r2SCAN meta-GGA gives the Dy-Fe-Co compound DyFe3Co2 in P6/mmm, no. 191 (remark: 4f levels left out) a calculated band gap of 0.0 eV.

r2SCAN meta-GGA predicts that Tb4Fe2Ni2C4H in P42/mmc has a spin polarisation of a current along its best direction of 0.00 %, a largest altermagnetic splitting of 0.00 eV, a mean altermagnetic splitting of 0.000 eV and a lead of the best altermagnetic order over the best other of -25.0 meV per magnetic atom.

r2SCAN+rVV10 gives Ag2MgSnTe4 in I-42m a bulk modulus of 43 GPa.

HSE06 hybrid DFT predicts that Ba3Mn2As2Te2 in R-3m, no. 166 has a calculated band gap of 1.3 eV.